Calculated properties

formula & theory & internuclear separation of the reacting B–Cl bond in the first reactant [angstrom] & Mayer bond order of the reacting B-Cl bond in the first reactant & Hirshfeld atomic charge on boron in reactant 1 [e] & bond length r(H–H) for the reacting bond of reactant 2 [angstrom] & MBO(H–H) for the reacting bond in the second reactant \\
\hline
gas-phase reaction BHCl₂ + H₂ → BH₂Cl + HCl & ωB97X-D3(BJ) & 1.74 & 1.32 & 0.16 & 0.76 & 1.00 \\